* cubic La₂Pd₆Si [Fm-3m]: r2SCAN mean surface energy of the equilibrium shape 1.18 J/m², flatness of the equilibrium shape 1, elongation of the equilibrium shape 1, sphericity of the equilibrium shape 0.93, formation energy of a 5 nm particle -0.703 eV per atom
* K2S3O10 [P-1]: r2SCAN+rVV10 mean surface energy of the equilibrium shape 0.22 J/m², share of the equilibrium shape on its main form of face 20 %, flatness of the equilibrium shape 1.31, elongation of the equilibrium shape 1.16, sphericity of the equilibrium shape 0.89, formation energy of a 5 nm particle -1.645 eV per atom
* CsLa18O27 [C2/m]: r2SCAN mean surface energy of the equilibrium shape 0.22 J/m², share of the equilibrium shape on its main form of face 81 %, flatness of the equilibrium shape 7.86, elongation of the equilibrium shape 1.03, sphericity of the equilibrium shape 0.48
* BaLa11 [P-3m1]: r2SCAN+rVV10 mean surface energy of the equilibrium shape 0.72 J/m², share of the equilibrium shape on its main form of face 37 %, flatness of the equilibrium shape 1.58, elongation of the equilibrium shape 1, sphericity of the equilibrium shape 0.88, formation energy of a 5 nm particle 0.240 eV per atom
* cubic GaHfRu₂ [Fm-3m]: r2SCAN mean surface energy of the equilibrium shape 2.20 J/m², flatness of the equilibrium shape 1, elongation of the equilibrium shape 1, sphericity of the equilibrium shape 0.96, formation energy of a 5 nm particle -0.381 eV per atom
* orthorhombic Si₂W [Fddd]: r2SCAN mean surface energy of the equilibrium shape 2.32 J/m², share of the equilibrium shape on its main form of face 26 %, flatness of the equilibrium shape 1.01, elongation of the equilibrium shape 1.06, sphericity of the equilibrium shape 0.96, formation energy of a 5 nm particle -0.044 eV per atom
* Sr5Ti2O9 [I4/mmm]: r2SCAN+U mean surface energy of the equilibrium shape 0.85 J/m², share of the equilibrium shape on its main form of face 43 %, flatness of the equilibrium shape 1.15, elongation of the equilibrium shape 1, sphericity of the equilibrium shape 0.85, formation energy of a 5 nm particle -3.195 eV per atom
* orthorhombic AlBe₂LiS₅Zn [Cmc2₁]: r2SCAN+rVV10 mean surface energy of the equilibrium shape 0.57 J/m², share of the equilibrium shape on its main form of face 42 %, flatness of the equilibrium shape 1.98, formation energy of a 5 nm particle -1.148 eV per atom